| Crystal | Case | Theory | Remark | Formation energy of substitutional N at the Al site relative to NH3(g) − 3/2 H2(g) and Al(s) [eV] | E_seg (vs. equivalent site 4.7 Å deep, negative when this site is preferred) [eV] |
|---|---|---|---|---|---|
| substitutional N atom in the top layer of Al(111) | structural relaxation displaces nitrogen from the site | r2SCAN+rVV10 on rescaled rev-vdW-DF2 geometries | the same calculation in rev-vdW-DF2 missed its lab check on pure metals; in this small cell a structure with slid planes lies lower | 1.19 | 0.05 |